HSE06 gives Re on Si's site in alpha-Si3N4 (P31c) (on the 6c site with 4 N neighbours at a mean 1.74 Å) a highest stable charge of 2 e. rev-vdW-DF2 predicts that IrOCp adsorbed on Ir(111) has a shortest bond from adsorbate Ir to surface Ir of 2.47 Å, a shortest bond from adsorbate C to surface Ir of 2.12 Å, a longest C-C bond length within the adsorbate of 1.51 Å, a Ir-C bond length within the adsorbate of 2.08 Å and a Ir-O bond length within the adsorbate of 1.73 Å. transition-state theory on r²SCAN+rVV10 gives the reaction O-H* + RuCpEt(CO)2 → O-Ru(C5H5)(CO)2* + C2H6 (RuCpEt(CO)2 = dicarbonyl(cyclopentadienyl)(ethyl)ruthenium) on amorphous TiO$_{2}$ film surface with an areal OH density of 4.1/nm² (1.46 nm² surface unit cell, gas-phase pressure of 10 Pa) (remark: this method missed its lab check on sticking probabilities; one patch of a glass that a learned potential made) a Arrhenius activation energy of the reaction from the adsorbed state (250 °C) of 1.02 eV, a log10 of the prefactor of the reaction from the adsorbed state in s⁻¹ (250 °C) of 12.5, a log10 of the rate constant of the reaction from the adsorbed state in s⁻¹ (250 °C) of 2.8, a log10 of the reverse rate constant in s⁻¹ (250 °C) of -2.4 and a log10 of the reaction probability per collision (250 °C) of -7.0. r2SCAN gives NaSnS$_{2}$ (R-3m, #166) (r2SCAN-optimized geometry) (remark: the lattice has imaginary phonons at 295 K in one or more functionals) a product ρλ of resistivity and mean free path (constant mean free path, along a) of 16.6 ×10⁻¹⁶ Ω m², a product ρλ of resistivity and mean free path (constant mean free path, along c) of 40.3 ×10⁻¹⁶ Ω m² and a product ρλ of resistivity and mean free path (constant mean free path, from the conductivity's mean over directions) of 20.6 ×10⁻¹⁶ Ω m². HSE06 (partly with r²SCAN force constants) + T-matrix and Boltzmann transport predicts that a Sb-for-In substitution (Sb$_\text{In}$) in cubic In$_{2}$O$_{3}$ (In(S$_{6}$) site, q = +2, without phonon-carrier scattering, n$_{def}$ = 1e20 cm⁻³) (remark: the same calculation in r2SCAN missed its lab check on dopants that give free carriers; the defect's scattering is probably a little low) has a lattice thermal conductivity at 200 K of 20.4 W/(m K), a lattice thermal conductivity at 400 K of 8.94 W/(m K) and a lattice thermal conductivity at 600 K of 6.05 W/(m K). r²SCAN+rVV10 gives a 2-atom Pd cluster on Ru(0001), with a full layer of H in fcc hollows (lowest-energy configuration found, surface reaction allowed) (remark: this method missed its lab check; it reacts with the surface, and a lower structure may well be missing; this method wrongly makes the bulk metal magnetic) an energy per atom relative to the bulk metal of 0.69 eV. transition-state theory on rev-vdW-DF2//r²SCAN+rVV10 gives the reaction [C4H9S]* + Si2Cl6 → Cl* + [C4H9S]Si(SiCl3)Cl2 at a full inhibitor layer of butanethiol (bound by BuSH → C4H9S* + ½ H2; 6.1 per nm²) on bare Cu(111) (1.48 nm² cell, gas at 10 Pa) (remark: not checked against measurements; a surface atom is drawn up, over an unknown barrier; an inhibitor lifts off the surface, over an unknown barrier; from a constrained structure, not a true saddle; the final products' energy is unknown; with estimated vibrations) a log10 of the net rate per site in s⁻¹, ignoring competing reactions (250 °C) of -26.0, a log10 of the net rate per site in s⁻¹, ignoring competing reactions (400 °C) of -20.2 and a log10 of the net rate per site in s⁻¹, ignoring competing reactions (550 °C) of -16.5. r²SCAN on r²SCAN+rVV10 geometries predicts that an O atom (in ClHHfO; bonded to H and Hf, and to Hf of the surface) of the adsorbed product of the step (O)2HfCl2* + H2O → (O)2HfCl(OH)* + HCl (earlier: HfCl4 binds at O-H and loses Cl as HCl, then the grafted group loses Cl as HCl to another O-H) on hydroxylated m-HfO$_{2}$(-111) with terminal and bridging OH coverages of 2.3 and 2.3 nm⁻² (coverage = 0.76/nm2) (remark: the product may have lower forms) has a Bader charge of O (ground state) of -1.33 e, a Bader charge of O (with the core hole, counting its charge) of -0.99 e and an adsorbate's gain of Bader electrons with the core hole (which overstates the charge transfer) of 0.27. rev-vdW-DF2 predicts that Rh(C2H4)Cp adsorbed on Rh(211) (remark: this method missed its lab check) has a formation energy (against Rh(s), CH4(g) and H2(g)) of 5.27 eV. PBE0-D3(BJ) gives gaseous GeCl2(NH2)2 a dipole moment of 1.77 D, a HOMO energy of -8.27 eV, a computed HOMO-LUMO gap of 7.35 eV, a zero-point energy of 145.4 kJ/mol, a standard entropy at 298 K of 371 J/(mol K) and a harmonic wavenumber of the strongest infrared band of 577 cm-1. PBE0-D3(BJ)//ωB97X-D3(BJ) gives dissociative electron capture by gaseous ScCl$_{2}$I to give ScClI + Cl⁻ (remark: not checked against measurements) a thermochemical threshold energy at 0 K of 1.58 eV. PBEsol + Kubo-Greenwood predicts that randomly placed Ti vacancies in Al3Ti (I4/mmm) (D022 structure, 12.0 per 100 lattice sites, or 48% of the Ti sites, atoms at rest, averaged over directions) (remark: not checked against measurements; many defects may have changed form on relaxing; a cell changed shape, which a film might not allow) has a residual resistivity of 120 μΩ cm and a residual resistivity per defect concentration of 10 μΩ cm per % of sites. transition-state theory on rev-vdW-DF2//r²SCAN+rVV10 gives the reaction MoCl5 → MoCl4* + Cl* at a full inhibitor layer of 1-hexene (bound by BuCHCH2 → C6H11* + ½ H2; 0.7 per nm²) on bare Mo(110) slab (1.54 nm² surface unit cell, gas-phase pressure of 10 Pa) (remark: not checked against measurements; an upper limit; with estimated vibrations) a log10 of the reaction probability per collision (400 °C) of 0.0. r2SCAN predicts that an O atom (bonded to 3 Ga; 3.38 Å from the defect) at interstitial H (charge -1; as H on metal; nearest metals Zn at 1.6 Å, Ga at 2.6 Å, Ga at 2.7 Å, Ga at 3.1 Å and Ga at 3.1 Å) in amorphous 2:3:1 indium-gallium-zinc oxide (remark: not checked against measurements; a learned potential made the glass; usually not the lowest form at this charge; without the cell's charged background, about 0.2 eV higher per unit of positive charge; with the core hole its sign may differ) has an initial-state O 1s binding-energy shift (relative to its element's mean in the defect-free film) of -0.18 eV and an initial-state O 1s binding-energy shift (relative to the same atom without the defect) of -0.15 eV. ωB97M-V//ωB97X-D3(BJ) gives gaseous Nb(NtBu)H2 (name: (tert-butylimido)dihydridoniobium) (remark: not checked against measurements) a vertical ionization energy of 7.16 eV, a vertical electron affinity of 0.52 eV, an adiabatic electron affinity of 1.14 eV and an anion vertical detachment energy of 1.55 eV. HSE06 on r²SCAN geometries gives an O atom (bonded to 2 In and 1 Ga; 3.87 Å from the defect) at interstitial H (charge +1; as a hydroxyl; nearest metals Zn at 2.6 Å, In at 2.6 Å, In at 2.6 Å, Zn at 3.0 Å and Ga at 3.0 Å) in amorphous 2:1:1 indium-gallium-zinc oxide (remark: such values missed their lab check; a learned potential made the glass) a quadrupole coupling C_Q of ¹⁷O of 5.05 MHz. HSE06-D3(BJ)//r²SCAN+rVV10 with a ωB97M-V cluster correction predicts that the reaction O-H* + MoO2Cl2 → O-MoO2Cl* + HCl on Si(100)(2×1) saturated with one OH/H pair per dimer (all OH on one side of the row) (1.18 nm² supercell) (remark: not checked against measurements) has a reaction energy (from the separated reactants to the adsorbed products) of -0.57 eV, a reaction energy (from the separated reactants to the separated products) of -0.41 eV and a desorption energy of the gaseous product of 0.16 eV. DD-RSH-CAM predicts that interstitial Cl in tetragonal BaTiO3 (P4mm) (remark: the perfect host is probably unstable at 0 K; a lower state may be missing; the guest may have taken a host atom's site; this method missed its lab check) has a highest stable charge of 1 e and a lowest stable charge of -1 e. B2GP-PLYP-D3(BJ)//ωB97X-D3(BJ) gives gas-phase negative ion formation via e⁻ + MoFCl$_{4}$ → MoFCl$_{3}$⁻ + Cl (remark: not checked against measurements) a thermochemical threshold energy at 0 K of -0.35 eV. r²SCAN + T-matrix and Boltzmann transport predicts that an As-for-Si substitution (As$_\text{Si}$) in 4H-SiC (polytype 4H, cubic (k) Si site, charge state +1, N$_{def}$ = 1E20 cm^-3, direction-averaged, carrier scattering of phonons omitted) (remark: this method missed its lab check on dopants that give free carriers; the defect's scattering is probably a little low) has a lattice thermal conductivity at 300 K (free paths limited by boundaries to 20 nm) of 26.3 W/(m K), a lattice thermal conductivity at 300 K (free paths limited by boundaries to 100 nm) of 58.3 W/(m K) and a lattice thermal conductivity at 300 K (free paths limited by boundaries to 1000 nm) of 112 W/(m K). ωB97M-V/SMD//B3LYP-D4 predicts that the aqueous oxidation of the In-N bond of In(OH)2(H2O)-NH2 (a cluster model of InN) by Br2 (3 further explicit waters, etchant at 1 mol/L, multistep oxidation) (remark: this method missed its lab check; no saddle was found, so a constrained structure stands in for it; includes the metal's uptake of water; the metal may hold too few waters) has an electronic energy of the first transition state relative to the separated reactants (N-Br forms) of -1.6 kJ/mol and an electronic energy of the second transition state relative to the separated reactants (Br-Br breaks) of -82.2 kJ/mol. r²SCAN+rVV10 on rescaled rev-vdW-DF2 geometries predicts that outward diffusion of B at the Al-terminated RuAl(100) surface (1.4 B atoms/nm², from its most stable site up to 2.15 Å deep to that on the surface) (remark: not checked against measurements; metastable, as a structure with a displaced host atom lies lower) has an overall barrier (without zero-point energy) of 1.01 eV. a collision-limit estimate on PBE0-D3(BJ) predicts that the gas-phase reaction NbCl4(hmds) → NbCl4 + hmds (hmds: bis(trimethylsilyl)amido) (remark: not checked against measurements) has a log10 of an upper bound on the high-pressure rate constant in s⁻¹ (200 °C) of -10.9, a log10 of an upper bound on the high-pressure rate constant in s⁻¹ (300 °C) of -5.2 and a log10 of an upper bound on the high-pressure rate constant in s⁻¹ (400 °C) of -1.2. PBEsol predicts that Al migration by the vacancy mechanism in Ta (Im-3m) (path: the lowest for long-range travel, on Ta's site, paired with a vacancy of Ta) (remark: a rival form or path lies close; this method missed its lab check) has a migration barrier at a hydrostatic volume change of -1.5% of 0.801 eV, a migration barrier at a hydrostatic volume change of +1.5% of 0.786 eV, a migration barrier at -2% biaxial strain in the (110) plane in the most favourable orientation of 0.750 eV, a migration barrier at +2% biaxial strain in the (110) plane in the most favourable orientation of 0.690 eV, a migration barrier at -1% strain under uniaxial stress along [100] in the most favourable orientation of 0.799 eV and a migration barrier at +1% strain under uniaxial stress along [100] in the most favourable orientation of 0.804 eV.